Simulation summary

Ru(0001) (clean surface), tetrakis(dimethylamido)hafnium adsorbed on a full inhibitor layer of 3-hexyne (bound by hexyne → C6H9* + ½ H2; 3.2 per nm²), 1.57 nm² cell by rev-vdW-DF2//r2SCAN+rVV10 (remark: not checked against measurements) => molecular ΔE<sub>ads</sub> (negative for binding) -0.74 eV
GeH(GeH<sub>3</sub>)(OH)-H + CH3CO3H reaction (Ge–H oxidation in water, Ge cluster model), 3 further explicit waters, etchant at 1 mol/L, one-step oxidation by ωB97M-V/SMD//B3LYP-D4 (remark: this method missed its lab check; probably too high, as this functional overestimates saddles with a long O-O bond) => ΔG(separated reactants → TS) at 25 °C with Ge–O/H–O forming, Ge–H/O–O breaking and 2 H transferring 124.2 kJ mol⁻¹